Computed values

compound; symmetry; case; theory; aluminum-27 nuclear quadrupole coupling eQV_zz/h [MHz]; spin density integrated over the atom's Voronoi cell [electrons]
alpha-aluminium oxide; R-3c; Zn_Al–H_i complex, charge +2, spin 1, about C1 symmetry, nucleus: Al with 6 O at 1.83 to 2.02 Å, 2.0 Å from the atom with the most spin; PBEsol on HSE06 geometries; 5.30; -0.008
wurtzite aluminium nitride; P63mc; B_Al–Ca_Al complex, charge 0, spin 1/2, about Cs symmetry, nucleus: Al with 4 N at 1.87 to 1.92 Å, 1.92 Å from the atom with the most spin; DD-PBE0 on HSE06 geometries; 5.26; 0.002